{"compound": "the gas-phase ion-pair formation e⁻ + GaMeEt → GaEt⁺ + CH3⁻ + e⁻", "method": "PBE0-D3(BJ)//ωB97X-D3(BJ)", "remark": "not checked against measurements", "thermochemical threshold at 0 K [eV]": 8.84}
{"compound": "dissociative electron ionisation of an isolated GaF2I molecule into GaFI⁺, atomic fluorine and 2 outgoing electrons", "method": "ωB97M-V//ωB97X-D3(BJ)", "remark": "not checked against measurements", "thermochemical threshold at 0 K [eV]": 13.17}
{"compound": "the gas-phase dissociative electron attachment e⁻ + MoFCl → MoCl⁻ + F", "method": "CCSD(T)//ωB97X-D3(BJ)", "remark": "not checked against measurements; a ground state's spin is unsure", "thermochemical threshold at 0 K [eV]": 3.87}
{"compound": "gas-phase dissociative ionization e⁻ + Pt(MeCp)Me3 → Pt(MeCp)Me2 + CH3⁺ + 2 e⁻", "method": "B2GP-PLYP-D3(BJ)//ωB97X-D3(BJ)", "remark": "not checked against measurements", "thermochemical threshold at 0 K [eV]": 12.08}